Computed values

Task: estimate the DFT (r2SCAN) result for TiFeIrAl (F-43m) (at 600 K).
Answer: phonon frequency below which 50% of the heat is carried for a grain size of 100 nm 113 cm-1 and phonon frequency below which 90% of the heat is carried for a grain size of 100 nm 302 cm-1

Q: What does DFT (r2SCAN) give for Be3(PO4)2·2H2O (C2/c)?
A: The highest polar longitudinal optical phonon frequency is 3685 cm-1.

Task: estimate the r2SCAN+SOC result for Mg5 Sb4 Sr1 (P-3m1) (remark: The undoped crystal's own electrons and holes change the coefficient by 10 μV/K or more up to 10¹⁸ per cm³ at 600 K and up to 10¹⁹ at 900 K, and the second set's often at heavier doping and lower temperature too. Those values hang on the gap, and on giving electrons and holes the same relaxation time. r2SCAN usually makes a gap too narrow. HSE06 gives these bands a gap of 0.71 eV).
Answer: 600 K thermoelectric power (TEP) without doping -146 μV/K and 900 K thermoelectric power (TEP) without doping -159 μV/K

Q: What does r2SCAN+SOC give for p-type transport in cubic Pb2ScTaO6 (Fm-3m)?
A: The thermopower S with 1e+18 carriers/cm³ at 300 K is 532 μV/K, the thermopower S with 1e+19 carriers/cm³ at 300 K is 338 μV/K, the thermopower S with 1e+20 carriers/cm³ at 300 K is 172 μV/K and the thermopower S with 1e+21 carriers/cm³ at 300 K is 116 μV/K.

Q: What does r2SCAN+rVV10 and r2SCAN give for Mg2Cd3TeS4 (I-4m2)?
A: The frequency of the strongest IR mode is 314 cm-1, the IR intensity of the most intense mode is 804 km/mol, the summed IR intensity ΣI_IR is 3085 km/mol and the highest polar longitudinal optical phonon frequency is 377 cm-1.

Task: estimate the HSE06+SOC result for Ag2 Cu1 O4 P1 (P1).
Answer: ratio of electrical conductivity to relaxation time along the highest-conductivity axis at 900 K without doping 0.00077 ×10¹⁸ per Ω m s, second-largest eigenvalue of the σ/τ tensor at zero doping and 900 K 0.00042 ×10¹⁸ per Ω m s and lowest principal conductivity over scattering time at 900 K without doping 0.00028 ×10¹⁸ per Ω m s

Task: estimate the DFT (r2SCAN) result for In1 Mn1 S4 Zn1 (Imma) (at 300 K) (remark: metallic, and in good metals electrons carry most of the heat; the lattice part leaves out scattering by electrons, so may be too high).
Answer: κ_L ∥ a (within one 100 nm grain) 2.8 W/(m·K), grain-interior phonon thermal conductivity parallel to b at 100 nm grain size 2.7 W/(m·K) and lattice contribution to the thermal conductivity along c within one grain of size 100 nm 2.5 W/(m·K)

Q: What does DFT (r2SCAN) give for LiYW2O8 (P2/c)?
A: The 1D u_rms(Li) at 0 K is 0.096 angstrom, the 1D u_rms(Y) at 0 K is 0.039 angstrom, the 1D u_rms(W) at 0 K is 0.030 angstrom and the 1D u_rms(O) at 0 K is 0.058 angstrom.

Task: estimate the PBEsol on HSE06 bands+SOC result for mobile electrons in chalcopyrite AgAlTe2.
Answer: a-axis drift mobility (300 K) 1300 cm² V⁻¹ s⁻¹ and μ_drift (∥ c, 300 K) 1400 cm² V⁻¹ s⁻¹

Q: What does DFT (r2SCAN) give for In1 Ni2 Sc2 (P4/mbm)?
A: The resistivity at 300 K with current parallel to a is 45 micro-ohm cm and the electrical resistivity along the c axis at 300 K is 18 micro-ohm cm.

Task: estimate the DFT (r2SCAN) result for Bi6 O16 P2 Zr1 (C2).
Answer: spontaneous polarization P_s 29.3 μC/cm2, barrier height for polarisation switching, upper bound 17.5 meV per atom, polar double-well depth (upper bound) 17.5 meV per atom, upper bound on the ideal switching field 10.9 MV/cm and total-energy difference E(nonpolar reference) − E(polar) 17.5 meV per atom

Task: estimate the r2SCAN+SOC result for p-type transport in O3 Sr1 Ti1 (Imma).
Answer: thermopower S with 1e+18 carriers/cm³ at 600 K 815 μV/K, thermopower S with 1e+19 carriers/cm³ at 600 K 616 μV/K, thermopower S with 1e+20 carriers/cm³ at 600 K 418 μV/K and thermopower S with 1e+21 carriers/cm³ at 600 K 223 μV/K